Computed values

r2SCAN+rVV10 predicts that orthorhombic Rb4RaCl6 (space group Cmcm) has a distance between the nearest radium and chlorine atoms of 3.11 Å and a distance between the nearest rubidium and chlorine atoms of 3.11 Å.

r2SCAN gives orthorhombic Cu2Au5Si (space group Cmcm) a Cu-3d N(EF) per eV per Cu atom of 0.10, an Au-5d N(EF) per eV per Au atom of 0.079 and a Si-3p N(EF) per eV per Si atom of 0.47.

r2SCAN predicts that Zn2In2Bi (space group P4/mbm) has an ε″ (interband, 3 eV) of 8.8 and an ε″ (interband, 5 eV) of 2.0.

r2SCAN gives BiCu2S3 (space group Fdd2) a ΔEf of -0.28 eV/atom.

r2SCAN predicts that cubic MgPtBi (space group F-43m) has an elastic stiffness constant C11 of 134 GPa, an elastic stiffness constant C12 of 71.4 GPa and an elastic stiffness constant C44 of 34.2 GPa.

r2SCAN predicts that tetragonal Y8SnGe5 (space group I-4) has an Y-4d N(EF) per eV per Y atom of 0.11, a Sn-5s N(EF) per eV per Sn atom of 0.001, a Sn-5p N(EF) per eV per Sn atom of 0.010, a Ge-4s N(EF) per eV per Ge atom of 0.001 and a Ge-4p N(EF) per eV per Ge atom of 0.007.

r2SCAN predicts that monoclinic Ag3Au4In2 (space group C2/m) has an Ag 4d orbital occupancy per atom of 9.8, a centroid of the occupied Ag 4d PDOS (EF = 0) of -4.94 eV, an Au 5d orbital occupancy per atom of 9.7, a centroid of the occupied Au 5d PDOS (EF = 0) of -4.69 eV, an In 5s orbital occupancy per atom of 1.4 and a centroid of the occupied In 5s PDOS (EF = 0) of -6.10 eV.

r2SCAN predicts that orthorhombic Y3Rh4As4 (space group Immm) has a centroid of the occupied As 4p PDOS (EF = 0) of -4.20 eV.

r2SCAN gives hexagonal CaRh6GeAs3 (space group P-6m2) a modulus of rigidity of 71.3 GPa, a tensile modulus of 190 GPa, a Poisson's ratio of 0.33, a density ρ of 9.32 g/cm3, a bulk modulus under hydrostatic loading of 186 GPa and a universal anisotropy factor AU of 0.14.

r2SCAN gives rhombohedral Au2AlBi (space group R-3m) a bulk modulus of 93 GPa.

r2SCAN predicts that orthorhombic LaCu2Sb2 (space group Cmcm) has a mean La Bader volume of 22.8 Å3, a mean Cu Bader volume of 14.1 Å3 and a mean Sb Bader volume of 30.5 Å3.

r2SCAN+rVV10 predicts that cubic Tl6MgI2Br6 (space group Fm-3m) has a conduction-band density-of-states effective mass of 1.4 m_0, a CB effective density of states at 300 K of 4e+19 per cm³, an energy difference between the first and second conduction bands of 0.00 eV, a hole effective mass of 0.55 m_0, an effective hole mass for density of states calculations of 1.8 m_0 and an effective density of states in the valence band at 300 K of 6.2e+19 per cm³.

r2SCAN predicts that hexagonal V4ZnInC2 (space group P-6m2) has an ε″ (interband, 0.5 eV) of 42, an ε″ (interband, 0.75 eV) of 53, an ε″ (interband, 1 eV) of 37, an ε″ (interband, 1.25 eV) of 29, an ε″ (interband, 1.5 eV) of 22 and an ε″ (interband, 2 eV) of 27.

r2SCAN shifted to the HSE06 gap gives tetragonal Rb2AlH5 (space group P4/mmm) a direct absorption edge (α = 1 μm⁻¹) of 4.24 eV, a calculated absorption onset energy minus bandgap of 1.00 eV, a direct absorption edge (α = 10 μm⁻¹) of 4.59 eV, an α_direct at λ = 589 nm of 0.00 per μm and an ideal solar cell efficiency η (thickness L = 0.5 μm, direct absorption) of 0.0 %.

r2SCAN gives orthorhombic Ca3Pt2Ge3 (space group Cmcm) a distance between the nearest platinum and germanium atoms of 2.51 Å, a distance between the nearest calcium and germanium atoms of 3.04 Å and a distance between the nearest calcium and platinum atoms of 3.07 Å.

r2SCAN gives monoclinic NiPtSi2 (space group P21/m) a bulk modulus of 188 GPa.

r2SCAN gives monoclinic Ca5CdO6 (space group C2/m) a bulk modulus of 121 GPa.

r2SCAN predicts that orthorhombic Ba2CaOsN4 (space group Pmmn) has a Ba 5p orbital occupancy per atom of 5.9, a centroid of the occupied Ba 5p PDOS (E_VBM = 0) of -13.30 eV, an Os 5d orbital occupancy per atom of 5.3, a centroid of the occupied Os 5d PDOS (E_VBM = 0) of -5.59 eV, a N 2p orbital occupancy per atom of 4.3 and a centroid of the occupied N 2p PDOS (E_VBM = 0) of -3.75 eV.

r2SCAN predicts that LiCrZrS4 (space group Imma) has a conduction-band density-of-states effective mass of 0.83 m_0, a CB effective density of states at 300 K of 1.9e+19 per cm³, an energy difference from the first conduction band to the next with the same spin of 0.06 eV, a hole effective mass of 2.3 m_0, an effective hole mass for density of states calculations of 6.4 m_0 and an effective density of states in the valence band at 300 K of 4e+20 per cm³.

HSE06 predicts that AgZnNi2F8 (space group C2/m) has a max. abs. magnetic moment per Ni atom (within atomic spheres) of 1.74 Bohr magnetons and a max. abs. magnetic moment per Ag atom (within atomic spheres) of 0.63 Bohr magnetons.

r2SCAN gives triclinic Cu7Zn4Ga (space group P-1) a distance between the nearest copper and zinc atoms of 2.54 Å and a distance between the nearest copper and gallium atoms of 2.57 Å.

r2SCAN gives rhombohedral Ni2ZnGa4 (space group R-3m) an ε″ (interband, 0.5 eV) of 102, an ε″ (interband, 0.75 eV) of 59, an ε″ (interband, 1 eV) of 37, an ε″ (interband, 1.25 eV) of 21, an ε″ (interband, 1.5 eV) of 15 and an ε″ (interband, 2 eV) of 16.

r2SCAN+rVV10 predicts that monoclinic Y3NiTe (space group C2/m) has a modulus of rigidity of 31.4 GPa, a tensile modulus of 80.2 GPa, a Poisson's ratio of 0.28, a density ρ of 5.86 g/cm3, a bulk modulus under hydrostatic loading of 59.6 GPa and a universal anisotropy factor AU of 0.26.

r2SCAN+rVV10 predicts that monoclinic Ba3Se2Br2 (space group C2/m) has an E_above_hull of 108 meV per atom, a cohesion energy of 4.51 eV/atom and a density ρ of 4.10 g/cm3.